Computed values

- AgCuNiSn (P21/m), (010) surface, 4.3 Å film: DFT-PBEsol electronic density of states near the Fermi level (within about 0.2 eV) 0.632 states/eV per atom
- NbRuP(010) slab (Pnma), film 7.4 angstroms in thickness: DFT-r2SCAN electronic density of states near the Fermi level (within about 0.2 eV) 0.637 states/eV per atom
- LaNiGa₃(100) slab (I-4m2), film 8.4 angstroms in thickness: DFT-r2SCAN electronic density of states near the Fermi level (within about 0.2 eV) 0.463 states/eV per atom
- LaTaSi₃ (P6₃/mmc): HSEsol+SOC electronic density of states near the Fermi level (within about 0.2 eV) 0.319 states/eV per atom
- Mg3ZrCu4 (R-3m), (10-10) surface, 5.1 Å film: DFT-PBEsol (remark: doubtful: the cells may differ in a second way, such as a distortion that only some of them made, so their differences needn't come from the stated change) electronic density of states near the Fermi level (within about 0.2 eV) 0.621 states/eV per atom
- Pd₂AgSb (Fm-3m): DFT (LDA) electronic density of states near the Fermi level (within about 0.2 eV) 0.397 states/eV per atom, mean magnitude of the group velocity on the Fermi surface 7.399 10⁵ m/s
- Mg₂Sn₅(100) slab (P4/mbm), film 15.6 angstroms in thickness: OFR2 electronic density of states near the Fermi level (within about 0.2 eV) 0.434 states/eV per atom
- CaNi₂In₂ (C2/m): DFT-PBEsol electronic density of states near the Fermi level (within about 0.2 eV) 0.632 states/eV per atom
- YTi2Co3 (P4/mmm), (110) surface, 8.4 Å film: BEEF-vdW electronic density of states near the Fermi level (within about 0.2 eV) 0.952 states/eV per atom
- RhPt₂Sn₄ (R-3m): DFT-r2SCAN electronic density of states near the Fermi level (within about 0.2 eV) 0.331 states/eV per atom
- La2PdCuGe2 (P-6m2), (11-20) surface, 6.4 Å film: DFT-r2SCAN electronic density of states near the Fermi level (within about 0.2 eV) 0.751 states/eV per atom
- Mn₃Au₄(110) slab (I4/mmm), film 4.7 angstroms in thickness: DFT-PBEsol (remark: not the ground state) electronic density of states near the Fermi level (within about 0.2 eV) 0.628 states/eV per atom, spin polarization around the Fermi energy -41.65 %, largest atomic spin magnetic moment 4.091 μ_B
- Sc3CoCu2 (P4/mmm), (110) surface, 8.9 Å film: DFT-PBEsol electronic density of states near the Fermi level (within about 0.2 eV) 0.778 states/eV per atom, largest atomic spin magnetic moment 0.000 μ_B
- MgYAl₄(10-10) slab (P-3m1), film 9.5 angstroms in thickness: GAM electronic density of states near the Fermi level (within about 0.2 eV) 0.542 states/eV per atom
- CaLa₂Pd₂ (P4/mbm): WC electronic density of states near the Fermi level (within about 0.2 eV) 0.879 states/eV per atom
- Mg₃NiIn₃Ge₂(10-10) slab (P-62m), film 12.5 angstroms in thickness: DFT-r2SCAN electronic density of states near the Fermi level (within about 0.2 eV) 0.309 states/eV per atom